Computed values

compound  system  functional  bond length H-Ga (the shortest at the defect) [Å]
GaN  hydrogen interstitial neighboring substitutional phosphorus on the nitrogen site, q = -1, point group Cs  RPBE at r2SCAN's lattice  1.649